r2SCAN+rVV10 predicts that an F atom (bonded to C; one of 3 alike) of intact adsorbed CF3COOH on hydroxylated monoclinic ZrO2(-111), with 4.5 bridging OH per nm² (coverage 0.75 per nm²) (remark: at best metastable, as a reacted form is lower; a bond of the surface opens) has a F-C bond distance of 1.35 Å and a height relative to the topmost heavy atom of the surface before adsorption of 1.7 Å.

r2SCAN+rVV10 predicts that an F atom (bonded to C, and to Mg of the surface) of intact adsorbed hexafluoroacetylacetone (enol) on clean (100) surface of MgO (surface coverage 0.71 nm⁻²) (remark: at best metastable, as a reacted form is lower; a bond of the surface opens) has a F-C bond distance of 1.37 Å, an adsorbate–surface F–Mg bond length of 2.26 Å and a height relative to the topmost heavy atom of the surface before adsorption of 2.3 Å.